Calculated properties

transition-state theory on HSE06-D3(BJ)//r2SCAN+rVV10 predicts that the reaction O-Si(OEt)3* + H2O2 → O-Si(OEt)2(OOH)* + EtOH (co-reactant's ligand exchange; following O-H* + Si(OEt)4 → O-Si(OEt)3* + EtOH; the grafted Si is bonded to one O of the surface) on SiO2(101) (α-cristobalite, 4.9 single silanols/nm²) (cell area 1.63 nm²) (remark: r2SCAN+rVV10 missed its lab check on barriers; a lower path may exist) has a log10(k_f/s⁻¹) at 300 °C starting from the adsorbed pre-reaction complex of 1.6 and a log10(k_f/s⁻¹) at 400 °C starting from the adsorbed pre-reaction complex of 3.2. transition-state theory on HSE06-D3(BJ)//r2SCAN+rVV10 with a ωB97M-V cluster correction gives the reaction Si(SiH3)4(g) → Si(SiH3)3* + SiH3* (dissociative adsorption) at two bonded surface atoms (bare Ge and bare Ge) on otherwise H-terminated Ge(110) (1.36 nm² supercell) (remark: r2SCAN+rVV10 missed its lab check on barriers) a lg(k/s⁻¹), adsorbed state → TS, at 300 °C of 2.0, a lg(k/s⁻¹), adsorbed state → TS, at 400 °C of 3.6 and a lg(k/s⁻¹), adsorbed state → TS, at 500 °C of 4.8. transition-state theory on HSE06-D3(BJ)//r2SCAN+rVV10 predicts that the reaction N-H* + N-Al(NH2)2* → (N)2Al(NH2)* + NH3 (condensation; following N-H* + AlMe3 → N-AlMe2* + CH4 and then N-AlMe2* + NH3 → N-AlMe(NH2)* + CH4 and then N-AlMe(NH2)* + NH3 → N-Al(NH2)2* + CH4; the grafted Al is bonded to one N and two NH2 of the surface) on (0001)-oriented beta-Si3N4 with surface concentrations of 6.0 NH2/nm2 and 6.0 NH/nm2 (cell area 1.50 nm²) (remark: not checked against measurements; the products lie above the transition state) has a log_10 of the elementary rate constant k in s⁻¹ for passage over the barrier at T = 100 °C of 6.4, a log_10 of the elementary rate constant k in s⁻¹ for passage over the barrier at T = 200 °C of 7.8, a log_10 of the elementary rate constant k in s⁻¹ for passage over the barrier at T = 300 °C of 8.7 and a log_10 of the elementary rate constant k in s⁻¹ for passage over the barrier at T = 400 °C of 9.4.